Simulation summary

| compound | symmetry | case | method | remark | result |
|---|---|---|---|---|---|
| HfO2 | Pca21 | N on O's site next to N on O's site, charge -1, spin 1/2, on the O site with 3 Hf at a mean 2.10 Å and the O site with 4 Hf at a mean 2.18 Å, about C1 symmetry, nucleus: N with 3 Hf at 2.10 to 2.17 Å, part of the defect and with the most spin | DFT-HSE06 | this charge is never the stable one; the electron may be partly the host's own | ¹⁴N A-tensor eigenvalue of smallest magnitude -16.5 MHz; ¹⁴N HFC principal value Aii (second largest in magnitude) -17.0 MHz; principal ¹⁴N hyperfine coupling constant of largest magnitude 91.9 MHz; core spin-polarisation contribution to the ¹⁴N Fermi contact term -36.7 MHz |
| c-boron nitride | - | Hᵢ-V_B, charge +1, spin 3/2, about C3v symmetry, nucleus: N with 4 B at 1.57 Å, 2.41 Å from the atom with the most spin, mean of 3 alike | r2SCAN on HSE06 geometries | a state with opposed spins is lower; not HSE06's ground state; in a test radical the isotropic part was over 25% off the all-electron value | isotropic part of the nitrogen-14 hyperfine tensor 2.97 MHz; axial part b of the ¹⁴N hyperfine interaction (A∥ = a_iso + 2b) 1.31 MHz |
| reaction MoOCl₄* + H* → MoOCl₃* + HCl* on Mo/Si-terminated tetragonal MoSi₂(110) | - | - | optB88-vdW//rev-vdW-DF2 | the same calculation in rev-vdW-DF2 missed its lab check | activation barrier with respect to the separately adsorbed reactants 1.35 eV |
| N dangling-bond site backed by two Si with F added, close to the Si₃N₄/polar-Al₀.₂₅Ga₀.₇₅N interfaces | - | 3.3 Å into the amorphous Si3N4 from interface 1, the metal face, (0001), of Al0.25Ga0.75N against Si3N4 | TASK | one site in one model; shallow levels aren't counted; a lower structure may be missing; the passivant doesn't stay bonded at the defect; the defect moves or rebonds away from this site; a nearby site is lower; a lower state of another sort isn't counted | most stable defect charge state with the Fermi energy at the valence-band maximum of Al₀.₂₅Ga₀.₇₅N 0.00 e; favored charge state under n-type-limit conditions, EF = EC of Al₀.₂₅Ga₀.₇₅N -2 e |
| the reaction COOH* → CO2* + H* on Ir(100) | - | - | optB88-vdW//rev-vdW-DF2 | not checked against measurements | reaction energy for separately adsorbed reactants and products 0.28 eV |
| gaseous CoCp(CO)(N2) | - | name: carbonyl(cyclopentadienyl)(dinitrogen)cobalt | binary-encounter-Bethe (BEB) theory on G0W0 levels//ωB97X-D3(BJ) | not checked against measurements; a ground state's spin is unsure | ⟨σ_ion v⟩ for Maxwellian electrons at kT_e = 2 eV 9.9e-16 m³/s; ⟨σ_ion v⟩ for Maxwellian electrons at kT_e = 3 eV 5.6e-15 m³/s; ⟨σ_ion v⟩ for Maxwellian electrons at kT_e = 5 eV 3e-14 m³/s; ⟨σ_ion v⟩ for Maxwellian electrons at kT_e = 10 eV 1.4e-13 m³/s |
| cleavage of B-O in B(OH)F-OSi(OH)₃ (cluster model for borosilicate glass) by OH⁻/N(CH₃)₄⁺ in aqueous media | - | 3 further explicit waters, etchant at 1 mol/L, its parts already together, associative path | ωB97M-V/C-PCM//B3LYP-D4 | this method missed its lab check; the change with temperature is unreliable | log10 of the Eyring rate constant per bond (s⁻¹) at 80 °C and 1 M preassociated etchant 3.7 |
| wurtzite GaN | P63mc | Cd on Ga's site next to Mg on Ga's site, in its lowest form at each charge | DFT-HSE06 | not checked against measurements | (0/-1) CTL above the VBM 0.42 eV; dε(0/-1)/dP, referenced to the VBM 0 meV/GPa; d[EC − ε(0/-1)]/dP 39 meV/GPa |
| the gas-phase protolysis IrCl3 + HCOOH → Ir(HCOO)Cl2 + HCl | - | - | PW6B95-D3(BJ)//ωB97X-D3(BJ) | the same calculation in ωB97M-V missed its lab check on activation energies; strong spin-orbit coupling is left out | enthalpy of activation at 298 K (triplet pathway, from separated reactants) -4.5 kJ mol⁻¹ |
| amorphous phase of In-Ga-Zn-O with 2:1:3 cation stoichiometry | - | In atom (bonded to 5 O; 3.37 Å from the defect) at interstitial H (charge -1; as a hydroxyl; nearest metals Zn at 2.5 Å, Zn at 2.5 Å, In at 2.7 Å, Ga at 2.7 Å and Zn at 3.2 Å) | LAK on r2SCAN geometries | such values missed their lab check, which had only other elements; a learned potential made the glass; it may ionize in a larger cell; metals trap two of the electrons, and in HSE06 such forms are almost never as stable as charge +1 | ¹¹⁵In quadrupolar coupling constant C_Q 209 MHz |
| 4H-carborundum | - | P_Si-Cl_C, 4H polytype, charge +1, spin 1/2, on the hexagonal site of C and the hexagonal site of Si, about Cs symmetry, nucleus: Si with 4 C at 1.88 to 1.90 Å, 2.65 Å from the atom with the most spin, mean of 2 alike | DFT-HSE06 | - | Voronoi atomic spin population ρ 0.053 electrons; net s-electron spin within the atom's projector augmented-wave sphere 0.003 electrons; p-orbital spin population in the atom's PAW sphere 0.002 electrons; d-orbital spin population in the atom's PAW sphere 0.013 electrons |
| HfZrO4 | Pc | Si on Hf's site next to W on Hf's site, polar orthorhombic phase, Hf and Zr in alternate (001) planes, charge -1, spin 3/2, about C1 symmetry, nucleus: O with 2 Zr at 2.00 to 2.14 Å and 1 W at 2.06 Å, 2.06 Å from the atom with the most spin | DD-PBE0 on HSE06 geometries | - | ¹⁷O isotropic hyperfine coupling constant -3.58 MHz; axial component of the ¹⁷O hyperfine tensor, (A∥ − A_iso)/2 1.86 MHz; Voronoi atomic spin population ρ 0.104 electrons |
| germanium (100) (clean p(2×2) asymmetric-dimer starting surface, HF uptake 3.1 nm⁻²) | - | recoil ejection of H from the surface, kick along the outward normal to the H atom, which has 1 H-Ge bond to the surface and lies 0.12 Å below the highest atom, 1.28 nm² cell at 0 K | r2SCAN molecular dynamics | this method missed its lab check on differences between elements' cohesive energies; from the kinematics of one elastic head-on hit from behind, so not a sputtering threshold | minimum He ion energy needed to transfer the threshold recoil energy 5.02 eV; minimum Ne ion energy needed to transfer the threshold recoil energy 17.8 eV; minimum Ar ion energy needed to transfer the threshold recoil energy 33.6 eV; minimum Kr ion energy needed to transfer the threshold recoil energy 68.7 eV; minimum Xe ion energy needed to transfer the threshold recoil energy 107 eV; electron energy Ee required to produce the threshold recoil in a head-on elastic collision 1.48 keV |
| CoSi₂ (cobalt disilicide) | Fm3̄m, no. 225 | randomly distributed Al_Si substitutional defects, 5.8 per 100 lattice sites, or 9% of the Si sites, atoms at rest, averaged over directions | LDA + Kubo-Greenwood on PBEsol geometries | the extrapolation to zero broadening is over 20% unsure | residual electrical resistivity 8.0 μΩ·cm; ratio of residual resistivity ρ0 to defect content 1.4 μΩ cm per % of sites |
| zinc-blende SiGe | F-43m | P on Si's site next to a vacancy of Ge, an ordered alloy, net spin 1 μB at charge 0 and 0 μB at charge -1 | HISS | the same atoms are lower as another defect; other motions may carry the capture; the carrier moves to other atoms on the way, and a lower barrier may exist; such barriers missed their lab check, and real ones can be far lower | Marcus activation energy for hole capture by the defect in charge state -1 0.08 eV |
| CoPtO2 | R-3m | - | DFT-PBEsol | not checked against measurements | ballistic conductance per unit area across the (0001) plane 0.00959 ×10¹⁵ S/m²; ballistic conductance per unit area across the (101̄0) plane 0.447 ×10¹⁵ S/m²; ballistic conductance per unit area across the (112̄0) plane 0.480 ×10¹⁵ S/m²; ballistic conductance per unit area across the (101̄1) plane 0.443 ×10¹⁵ S/m²; orientation-averaged ballistic conductance per unit area 0.364 ×10¹⁵ S/m² |